With GGA-PBEsol, we obtain for zinc blende cadmium telluride a fixed-lattice dE_g/dT near 300 K of -0.163 meV/K, an optical dielectric constant ε$_∞$ (PBEsol) of 9.2, an ε$_0$ (PBEsol) of 12.4 and a PBEsol mean polar optical phonon energy of 20 meV. Experimentally, it has an electronic permittivity of 7.3 (single crystal, 293 K, polished on pitch, infrared reflectivity) and a static permittivity of 10.2 (zincblende, 300 K).
Calculations on KBaAs [P6$_3$/mmc] with GGA-PBEsol yield a fixed-lattice dE_g/dT near 300 K of 0.102 meV/K, an optical dielectric constant ε$_∞$ (PBEsol) of 8.5, an ε$_0$ (PBEsol) of 25.4 and a PBEsol mean polar optical phonon energy of 17 meV.
With GGA-PBEsol, we obtain for antifluorite lithium telluride a fixed-lattice dE_g/dT near 300 K of -0.426 meV/K, an optical dielectric constant ε$_∞$ (PBEsol) of 5.1, an ε$_0$ (PBEsol) of 8.6 and a PBEsol mean polar optical phonon energy of 41 meV.